crystal	space group	system	method	N(E) within ~0.4 eV of EF [states/eV per atom]	DOS spin polarization near EF [%]	maximum local spin moment [μB]	expt.
CoFe	P4/mmm	under -3.6% of biaxial strain in the (001) plane	PBEsol	0.819	-55.51	2.639	unstrained CoFe (Pm-3m): ordered moment = 2.8 μB (for Fe, ordered alloy, approximate, neutron diffraction and magnetization)